DFT results

Ra3SrSe4 (Cmmm), in the unit cell of Ra3SrS4 by DFT (PBEsol) => lowest optical phonon at the zone centre (negative if imaginary) 36.49 cm⁻¹, mean electronic relative permittivity 5.709, long-wavelength refractive index (mean over directions) 2.389